First-principles data

Be4CdSSe4 (Imm2) was studied in DFT (LDA) (remark: doubtful: it includes the strain energy of another functional's geometry), where its energy of formation equals -0.78 eV per atom.
Within optB86b-vdW, strontium bismuth sulfide (SrBi₂S₆) (P3̄1m) (+2% axial strain along [11̄00] at fixed cross-section) is found to have a density of states within about 0.2 eV of the Fermi level of 0.392 states/eV per atom.
Within PET-OMat-S (machine-learned potential), iron diboride (Pmmn) (in the unit cell of RuB₂) is found to have a lowest optical phonon at the zone centre (negative if imaginary) of 178.1 cm⁻¹.
Within DFT (r2SCAN), HfNbNi (P4/nmm) is found to have a density of states within about 0.4 eV of the Fermi level of 0.792 states/eV per atom.
Cd5SnS5Te (P3m1) was studied in MACE-MPA-0 (machine-learned potential), where its energy of formation equals -0.40 eV per atom.
Within HISS, ordered CdGe₀.₅Si₀.₅As₂ (I4̄) (at p = 3 GPa) is found to have a volume of 23.3 Å³ per atom.
rubidium potassium palladium chloride (RbKPdCl₄) (Pmmm) was studied in AM05, where its bulk modulus equals 13 GPa.
Within r2SCAN+rVV10, tantalum vanadium molybdenum oxide (TaV₂MoO₆) (R3) (remark: doubtful) is found to have an energy of formation of -2.51 eV per atom.